DFT results

| compound | space group | system | functional | result |
|---|---|---|---|---|
| monoclinic In$_{6}$GaAs$_{5}$Sb$_{2}$ | Cm | neutral vacancy on the indium sublattice (site 6 of 6), 42-atom cell, μ$_{i}$ = μ$_{i}$(pure element) | PET-OMat-S (machine-learned potential) | formation energy 1.35 eV |
| trigonal Sc$_{6}$Sn$_{2}$O (0001) surface | P-3m1 | 10.2 Å thick | PBEsol | work function 3.83 eV |
| monoclinic Ba$_{8}$Au$_{2}$P | C2/m | - | r2SCAN | density of states within about 0.4 eV of the Fermi level 1.079 states/eV per atom |
| rhombohedral K$_{2}$MnGeF$_{6}$ (10-10) surface | R-3 | 5.2 Å thick | PBEsol | largest spin moment on one atom 4.122 μB |